Calculated properties

Crystal, Symmetry, System, Functional, Remark, Temperature of full disorder by a learned potential's cluster expansion [K]
Ba-Ag-Al compound BaAg3Al2, "Cmcm, No. 63", pair: Ag Al, "PET-MAD, in a cluster expansion on structures that the potential relaxed and DFT didn't", or higher, 4000